r2SCAN predicts that a (11-20)-oriented surface of ordered AlAs0.25Sb0.75 [P3m1, no. 156] (4.3 Å thick layer) has an electron affinity of 3.72 eV.

PET-OMat-S (machine-learned potential) gives the (10-11) surface of IrCo [P-3m1] (4.4 Å film) a surface energy of 2.72 J/m².